Simulation summary

Compound; Case; Theory; Remark; Lower limit of log10 of the uptake rate on Cu(111) over that on hydroxylated Si₃N₄ at 150 °C; Lower limit of log10 of the uptake rate on Cu(111) over that on hydroxylated Si₃N₄ at 250 °C; Lower limit of log10 of the uptake rate on Cu(111) over that on hydroxylated Si₃N₄ at 350 °C; Upper bound on log₁₀(r_Cu(111)/r_Si₃N₄) for hydroxylated Si₃N₄ at 150 °C; Upper bound on log₁₀(r_Cu(111)/r_Si₃N₄) for hydroxylated Si₃N₄ at 250 °C; Upper bound on log₁₀(r_Cu(111)/r_Si₃N₄) for hydroxylated Si₃N₄ at 350 °C
bare Cu(111) versus β-Si3N4(0001) with 6.0 OH and 6.0 NH per nm²; "initial uptake of HfCl4 after the inhibitor bis(dimethylamino)dimethylsilane (100 Pa; a layer with a one-molecule gap in each cell wherever it stays), precursor at 10 Pa"; transition-state theory on optB88-vdW//r2SCAN+rVV10 (no better than guessing on published processes); "r2SCAN+rVV10 missed its lab check on sticking probabilities; first steps on ideal surfaces, not a film's selectivity; the limits are for a further step that takes 1 s or no time; the slab has a lower form; this approach missed its lab check on selectivity; uptake on hydroxylated Si3N4 is rough"; -8.1; -9.6; -10.6; 0.0; 2.2; 2.6